Computed values

Crystal  Symmetry  System  Theory  Result
Hf3SeTe5  R3, #146  lattice fixed to that of Ti3Te5Se  r²SCAN+rVV10  density of states within about 0.2 eV of the Fermi level 0.265 states/eV per atom
Al2IrRu3Ta2  P4mm, #99  -  PBEsol  bulk modulus 249 GPa
Ge2NiPtZr2  R3m, #160  -  TPSS  formation energy -0.85 eV per atom
BeOsPb  I4mm  -  LDA  volume 15.2 Å³ per atom
Hf3SSe9Zr2  P3m1, #156  -  HSE06  calculated band gap 0.99 eV
MnNi5  Cmmm, #65  -  HISS  calculated band gap 0.00 eV
CdPb2As2  R-3m  on the lattice of CdSn2As2  LDA  lowest optical phonon at the zone centre (negative if imaginary) 56.72 cm⁻¹
GaSSe2TeYZn  P1, #1  -  PBEsol+U  hole mass (harmonic mean over directions) 0.420 m_e
GeLaPd  I41md, #109  -  r²SCAN+rVV10  formation energy -1.01 eV per atom
CaPbSe2  R-3m, #166  -  PBEsol  elastic Debye temperature 242.6 K
Br6CaIn2Pb  R3, #146  under uniaxial strain of +3% in the [0001] direction  PBEsol  energy relative to the unstrained cell 0.863 meV/atom; uniaxial stress, positive in tension 0.266 GPa
Mn4NbPb  F-43m, #216  -  PBEsol  formation energy 0.15 eV per atom